{"formula": "InAl3P2Sb2", "sg": "Amm2, orthorhombic", "xc": "DFT (LDA)", "theoretical bandgap energy [eV]": 0.26}
{"formula": "PtCl3I", "sg": "C2/m", "case": "-2.4% biaxial strain in the (001) plane", "xc": "HSE06+D3(BJ)", "theoretical minimum direct band gap [eV]": 1.452}